Simulation summary

TiGeO4 (Cmmm); GW (G₀W₀@PBE); calculated band gap: 2.74 eV